fluorinated m-ZrO2(-111) with 18.0 F/nm², top Zr atom (originally bonded to 6 F; already out on the surface, 6.4 Å from its lattice site) carrying 1 CF3COO (the surface has 1 F fewer), 1.33 nm² cell of a rebuilt version of the surface by r2SCAN+rVV10 (remark: a state may be metastable; the surface has many rebuilt forms, and lower ones may exist; the surface is metastable, as it has a lower form) -> Bader partial charge on the zirconium atom 2.84 e, total net charge on the ligands (Bader) -0.71 e, outward movement of the Zr atom -0.36 angstrom, d_min(Zr–surface) 2.10 angstrom, number of remaining Zr–surface bonds 3